DFT results

According to optB88-vdW, Fe<sub>2</sub>PtNi (#10) has a magnetic moment of 1.58 μB/atom.